DFT results

## Ir3In3Ge4 (Im-3m)
r²SCAN results
B0: 129 GPa

## TiNbO3N (P2_1/c)
r²SCAN results
magnetization M: 0.0 μB/atom

## RaNbO3 (P6_3/mmc)
r2SCAN, from the optical spectrum results
free-carrier plasma energy: 2.09 eV

## AlSiCN (P3m1)
r²SCAN results
mass density: 3.24 g/cc
decomposition energy ΔEd (compound minus competing phases): 38 meV per atom
cohesive energy of the solid: 6.09 eV atom⁻¹

## cubic lanthanum oxide (Ia-3), (111)-oriented surface
r²SCAN results
ionization potential: 4.9 eV

## Ga2Se5 (P2_12_12)
r2SCAN+rVV10 results
E_f: -0.5 eV atom⁻¹

## Sn6ON7 (R3m)
r²SCAN results
optical transmission window width above the lowest-energy plasmon: 0.63 eV
width of the hyperbolic energy window: 0.00 eV
chroma C*: 10
lightness L*: 45
a* (+ red, − green): 3
b*: -9

## ThZr5Ge2O16 (P-42m)
r²SCAN results
magnetization M: 0.0 μB/atom

## Ti5WO13 (P-1)
r²SCAN results
atomic volume: 11 Å³ per atom

## Sn23O44 (P2/m)
HSE06 results
calculated minimum direct band gap: 1.85 eV

## Zn3FeSe4 (Pmm2)
r²SCAN results
calculated energy gap: 0.7 eV

## boron carbide (Cm)
r²SCAN results
atomic volume: 7 Å³ per atom

## HfMoO4 (C2/m)
r2SCAN+U results
atomic volume: 12 Å³ per atom

## Cr3Zr2Ge4Ta3N16 (P2)
a learned potential, harmonic, on a structure that the potential relaxed and DFT didn't results
frequency of the softest zone-centre optic mode with a machine-learning interatomic potential (negative when imaginary): 40 cm^-1
highest Γ-point phonon frequency without LO-TO splitting (machine-learning potential): 838 cm^-1
lowest phonon frequency at cell-doubling wavevectors from a machine-learning potential (negative if imaginary): -10 cm^-1
wavenumber of the largest imaginary mode from a machine-learned force field (written as negative, 0 if absent): -10 cm^-1
upper limit of the phonon spectrum predicted by an ML potential: 838 cm^-1

## CsMoBr4 (P2/m)
r²SCAN results
magnetization M: 0.0 μB/atom

## Ca2PtInGaAs3 (P-6m2), (10-16)-oriented surface
r2SCAN+rVV10 results
surface energy: 0.9 J m-2

## AlTi3Nb2N3 (P4/mmm)
r²SCAN results
E_f: -1.3 eV atom⁻¹

## rhombohedral lanthanum tungsten nitride, temperature: 600, bands: hse06, carriers: holes, doping: 19
perturbation theory (r2SCAN) results
clamped-ion permittivity ε∞ used for AMSET transport calculations: 11.5

## Pt2Se3 (R-3m)
r2SCAN+rVV10 results
mass density: 10.29 g/cc
decomposition energy ΔEd (compound minus competing phases): 16 meV per atom
cohesive energy of the solid: 4.47 eV atom⁻¹
density of states at the Fermi level: 0.24 per eV per atom

## Ag2Ru3Te6S (Pm)
r²SCAN results
magnetization M: 0.0 μB/atom

## Rb3Ba2W2O8(AsO4) (P1)
r2SCAN0 results
E_f: -2.4 eV atom⁻¹

## Ra2TiSi2O8 (P4bm), temperature: 300
r²SCAN results
c-axis lattice thermal conductivity at 300 K from the Boltzmann transport equation with r2SCAN: 0.99 W/m·K

## ottemannite tin sesquisulfide, (001)-oriented surface
r2SCAN+rVV10 results
ionization potential: 5.5 eV
experimental value: Sn2S3 (Pnma): ionisation energy 4.66 eV (single crystal, 300 K, XPS)

## calcite-type AlBO3 (R-3c)
r²SCAN results
mass density: 3.60 g/cc
decomposition energy ΔEd (compound minus competing phases): 2 meV per atom
cohesive energy of the solid: 6.62 eV atom⁻¹